First-principles data

Crystal; Space group; System; Method; Remark; Result
L21 InPd2Sc; -; DFT-r2SCAN optimised crystal structure; r²SCAN + Boltzmann transport with a constant relaxation time; "this method missed its lab check on Hall coefficients for a constant mean free path; the lattice has imaginary phonons at 295 K in one or more functionals"; low-field Hall coefficient R0 at T = 295 K 0.302 ×10⁻¹⁰ m³/C
non-crystalline In–Ga–Zn oxide with [In]:[Ga]:[Zn] = 1:3:2; -; 36 Ga atoms, quenched sample no. 7, free of defects; r²SCAN with semicore states; "such values missed their lab check; a learned potential made the glass"; "mean absolute ⁷¹Ga NQCC (C_Q) over all Ga nuclei 15.6 MHz; ⟨abs(C_Q)⟩ of ⁷¹Ga over the 28 sites with 4 Ga–O bonds each 15.9 MHz; ⟨abs(C_Q)⟩ of ⁷¹Ga over the 8 sites with 5 Ga–O bonds each 14.7 MHz"
monoclinic HfO2; P21/c; interstitial Ta, charge -2, spin 1/2, about C1 symmetry, nucleus: Hf with 7 O at 2.09 to 2.26 Å, 2.86 Å from the atom with the most spin; PBEsol on HSE06 geometries; this charge is never the stable one; Voronoi spin population of the atom 0.071 electrons
non-crystalline In–Ga–Zn oxide with [In]:[Ga]:[Zn] = 2:1:2; -; "In atom (bonded to 6 O; to 5 O without the defect; 2.71 Å from the defect) at interstitial H (charge -1; as a hydroxyl; nearest metals Zn at 2.6 Å, In at 2.7 Å, In at 2.7 Å, In at 2.8 Å and Zn at 3.0 Å)"; r2SCAN; "such values missed their lab check, which had only other elements; a learned potential made the glass; metals trap two of the electrons, and in HSE06 such forms are almost never as stable as charge +1; includes a lasting rearrangement of the glass"; "¹¹⁵In C_Q -140 MHz; quadrupolar asymmetry parameter ηQ 0.32"
amorphous InGaZnO4 of low density (5.53 g/cm³); -; "O atom (neighbours Ga at 1.85 Å (which has 4 O), Ga at 1.88 Å (4 O), In at 2.11 Å (5 O); 2.6 Å from the defect) at an O vacancy holding one H (charge -1; as H on metal; the missing O was bonded to 2 In and 1 Ga; nearest metals Ga at 2.0 Å, In at 2.6 Å, In at 2.9 Å, Ga at 2.9 Å and Zn at 3.3 Å)"; r2SCAN; "such values missed their lab check; a learned potential made the glass; metals trap two of the electrons, and in HSE06 such forms are almost never as stable as charge +1"; "¹⁷O quadrupole coupling C_Q (eQV_zz/h) 5.22 MHz; quadrupolar asymmetry parameter ηQ 0.18"
amorphous In-Ga-Zn oxide (In:Ga:Zn = 4:2:3); -; "O atom (bonded to 2 In and 1 Ga; 3.24 Å from the defect) at interstitial H (charge -1; as a hydroxyl; nearest metals Zn at 2.3 Å, Zn at 2.3 Å, Zn at 2.5 Å, In at 2.7 Å and In at 3.1 Å)"; LAK on r²SCAN geometries; "such values missed their lab check; a learned potential made the glass; it may ionize in a larger cell; metals trap two of the electrons, and in HSE06 such forms are almost never as stable as charge +1"; ¹⁷O quadrupole coupling C_Q (eQV_zz/h) 5.12 MHz
substitutional N at the O site in a-InGaZnO with In:Ga:Zn = 2:2:1; -; O site with original O–In bond lengths of 2.10, 2.11, 2.16 and 2.65 Å, EF at the CBM, referenced to ½N2 and ½O2; DD-PBE0; "a learned potential made the glass; not checked against measurements, and a related check on crystals missed; a single hole may be bound too weakly; one site in one model"; E^f (q = 0) 4.71 eV
isolated Cu adatom on W(110) under 1.5% biaxial compressive strain; -; -; RPBE; not checked against measurements; lowest-barrier direction's hop activation energy 0.251 eV